Simulation summary

Within r2SCAN meta-GGA, triclinic Cu4Zn2Ge2S4TeSe3 (P1, No. 1) is found to have a ΔH_mix relative to Cu2ZnGeS2Te2 (C2) and Cu2ZnGeS2Se2 (C2) of 6.985 meV per atom.